[HSE06 hybrid DFT] barium thioaluminate [I-4]: net moment = 0.0 μB/atom
[r2SCAN meta-GGA] SiO2 [I-4m2]: energy of formation = -3.0 eV/atom; vs observed: SiO2 (α quartz, P3121): formation enthalpy -910 kJ/mol (298 K)
[r2SCAN meta-GGA] NaCa2YPb2 [P-4m2]: net moment = 0.0 μB/atom
[r2SCAN meta-GGA] ZrNbGe [I4/mmm]: density = 7.63 g/cm³, energy above competing phases = -62 meV/atom, cohesive energy = 6.11 eV/atom, states at Fermi level = 0.45 per eV per atom
[r²SCAN+rVV10] La(CN2)F [P21/m]: net moment = 0.0 μB/atom
[r²SCAN+U] Sr3CrO5 [P4/mmm]: volume = 14 Å³/atom
[r2SCAN meta-GGA] ScHf3N5 [Cm]: density = 9.39 g/cm³, energy above competing phases = 3 meV/atom, cohesive energy = 7.21 eV/atom
[r²SCAN+rVV10] Os2Al3 [I4/mmm]: density = 11.28 g/cm³, energy above competing phases = 16 meV/atom, cohesive energy = 6.22 eV/atom, states at Fermi level = 0.30 per eV per atom